Within r²SCAN, MgMn4Pd5 (space group No. 47) is found to have a free-carrier plasma frequency of 2.99 eV, a r.m.s. Fermi speed of 5.20 ×10⁵ m/s, an electrical resistivity times electron MFP of 33.6 ×10⁻¹⁶ Ω m², a plasma frequency along the direction where it is lowest of 2.89 eV, a maximum plasma frequency of 3.16 eV and a resistivity–mean free path product along the best axis of 24.8 ×10⁻¹⁶ Ω m².
Within r²SCAN, Ba2MgAu3In4 (space group No. 115) is found to have a free-carrier plasma frequency of 4.56 eV, a r.m.s. Fermi speed of 6.26 ×10⁵ m/s, an electrical resistivity times electron MFP of 15.4 ×10⁻¹⁶ Ω m², a plasma frequency along the direction where it is lowest of 3.87 eV, a maximum plasma frequency of 4.86 eV and a resistivity–mean free path product along the best axis of 12.7 ×10⁻¹⁶ Ω m².
Within r²SCAN, La2Au2Zn (space group No. 12) is found to have a R at λ = 450 nm of 52 %, a R at λ = 550 nm of 59 %, a R at λ = 633 nm of 65 % and a R at λ = 650 nm of 66 %.
Within r²SCAN, Cs3NdCr3O12 (space group No. 15) (remark: 4f levels left out) is found to have a calculated bandgap of 2.84 eV.
Within r2SCAN+rVV10, Cs2LiAsI6 (space group No. 225) is found to have a calculated min. direct gap of 2.02 eV and a bandgap calculated with spin–orbit coupling (SOC) of 1.44 eV.
Within r²SCAN, Rb2WF8 (space group No. 44) is found to have a hole effective mass along the c axis of 27 m_0 and an effective mass of holes in the b direction of 46 m_0.
Within r²SCAN, Gd2RuB6 (space group No. 55) is found to have an electronic density of states at the Fermi level N(EF) of 0.065 per eV per atom.
Within r2SCAN + SOC, lithium metaplumbate (Li2PbO3) (space group No. 15) is found to have a valence-band spin splitting of 0.00 meV, a spin-splitting parameter α of the valence band of 0.00 eV Å, a conduction-band spin splitting of 0.00 meV and a coefficient α of the linear-in-k spin splitting in the conduction band of 0.00 eV Å.